crystal	space group	method	remark	result
Cl12Cs2TaV	P2/m	DFT-LDA	doubtful	hole mass (harmonic mean over directions) 6.494 m_e
Cd2CsO8Ti2Tl3	P-4	DFT-LDA	-	hole mass (harmonic mean over directions) 1.544 m_e
Ca2Se4Sn	Pbam	TASK	doubtful	hole mass (harmonic mean over directions) 1.397 m_e
KMgRbSnTe4	I222	HSE06 hybrid DFT	-	hole mass (harmonic mean over directions) 0.674 m_e; energy of mixing from K2MgSnTe4 and Rb2MgSnTe4 in the I-42m structure 1.896 meV/atom
ordered In0.5Ga0.5LuO3	C2/m	DFT (PBEsol)	doubtful	hole mass (harmonic mean over directions) 2.896 m_e
GeI4Pb	C2/m	DFT-LDA	doubtful	hole mass (harmonic mean over directions) 1.211 m_e
AuGaZr	F-43m	MS0	-	hole mass (harmonic mean over directions) 0.845 m_e
AgCdLiSe4Si	I-4	optB86b-vdW	-	hole mass (harmonic mean over directions) 0.912 m_e; median energy of the optical transitions 4.746 eV
ordered PbSnSeS0.5Te0.5	Amm2	TASK	-	hole mass (harmonic mean over directions) 0.167 m_e
AsB4P3	I-42m	HLE16	-	hole mass (harmonic mean over directions) 0.282 m_e
Sc2O2ClBr	Pmm2	HISS	doubtful	hole mass (harmonic mean over directions) 1.520 m_e
BaSe4TiZn	P4/nbm	r2SCAN meta-GGA	-	hole mass (harmonic mean over directions) 0.769 m_e